Calculated properties

We ran DFT-r2SCAN on W on an interstitial site at the Shockley partial with a 90° angle between Burgers vector and dislocation line in Si (Fd-3m) (Burgers vector 1/6⟨112⟩, line along ⟨110⟩, glide plane (111), core structure: glide set, with the double-period reconstruction, one defect per 15.4 Å of line) and found that its distance between tungsten and its closest atom in the bulk, charge 0 is 2.44 Å, its Löwdin atomic charge on W in the bulk (q = 0) is 0.04 e and its ΔV_rel (bulk, q = 0) is 2.5 Å3.